Calculated properties

| Formula | System | Functional | Remark | net Bader charge of the ruthenium atom in the ground state [e] | Q_Bader of Ru (final state, incl. core-hole charge) [e] |
|---|---|---|---|---|---|
| bare RuAl (110) substrate | surface Ru atom (bonded to 6 Al and 4 Ru, and to C of the adsorbate; 0.1 Å above the adsorbate-free surface's top heavy atom) beside reacted GaMe3 (split into CH3Ga (on Ru), CH3 (on Ru) and CH3 (on Al and Ru)), adsorbate coverage of 1.00 per nm² | r²SCAN on r²SCAN+rVV10 geometries | other products may be lower | -1.54 | -1.41 |